Calculated properties

compound & case & method & remark & result \\
\hline
cubic diamond (C) & lattice vacancy (VC), M_tot = 0 μ_B at q = +2, M_tot = 1 μ_B at q = +1 & HISS & - & mass-weighted displacement ΔQ between the charge states (+2/+1) 0.31 amu^½ Å; largest displacement of an atom between the charge states (+2/+1) 0.03 Å \\
additional copper atom in an amorphous SiOCN matrix containing 11% hydrogen & charge 0 e, most stable site in each amorphous cell, cell-averaged & HSE06 on r2SCAN geometries & not checked against measurements; the glass is a bond-switching model & solution energy (against a free Cu atom) -1.07 eV \\
Σ51 (117)[1-10] symmetric tilt grain boundary in fcc Cu & - & PBEsol + Landauer transport & the same calculation in r2SCAN missed its lab check & specific resistance 0.124 fΩ m²; mean electron reflection probability 12.2 %; Landauer conductance per area 0.9890 ×10¹⁵ S/m² \\
bare W(110) & reaction [C4H7O]* + Mo(PhEt)2 → [C4H7O]Mo(PhEt)* + PhEt (Mo(PhEt)2 = bis(ethylbenzene)molybdenum) at a full inhibitor layer of butanal (bound by butanal → C4H7O* + ½ H2; 4.0 per nm²), 1.48 nm² cell & optB88-vdW//r2SCAN+rVV10 & not checked against measurements; the separated products may be too high & reaction energy (from the separated reactants to the separated products) 1.23 eV \\
wurtzite-type GaN with magnesium substituted on 16.7% and zirconium on 16.7% of the cation sites & (0001) film, 0% epitaxial strain, one Ga32Mg8Zr8N48 SQS supercell & r2SCAN+rVV10 & - & mean Bader charge of Ga 1.64 e; mean Bader charge of Mg 1.70 e; mean Bader charge of Zr 2.29 e; mean Bader charge of N -1.76 e \\
InGaZnO4 (amorphous, quench rate = 3 K/ps) & O atom (bonded to 2 In, 1 Ga and 1 Zn; 3.67 Å from the defect) at an O vacancy holding one H (charge -1; as H on metal; the missing O was bonded to 2 In and 1 Zn; nearest metals In at 1.8 Å, In at 1.8 Å, Zn at 2.0 Å, Ga at 3.0 Å and Ga at 3.4 Å) & HSE06 on r2SCAN geometries & such values missed their lab check; a learned potential made the glass; metals trap two of the electrons, and in HSE06 such forms are almost never as stable as charge +1 & quadrupole coupling C_Q of ¹⁷O 3.12 MHz \\
the gas-phase reaction Nb(SiH3)F4 → NbF4 + SiH3 & - & r2SCAN-D4//PBE0-D3(BJ) & not checked against measurements & bond dissociation enthalpy at 298 K 176.1 kJ/mol \\
elementary step Mo(CO)2(NO)* + * → Mo(CO)(NO)* + CO* on Mo(321) & - & harmonic transition-state theory on RPBE//rev-vdW-DF2 & the saddle has no imaginary mode on a rigid slab & log10 of the forward rate constant in s⁻¹ (200 °C) 7.3; log10 of the forward rate constant in s⁻¹ (300 °C) 8.3; log10 of the forward rate constant in s⁻¹ (400 °C) 9.0; log10 of the backward rate constant in s⁻¹ (300 °C, per site at unit coverages) 4.2 \\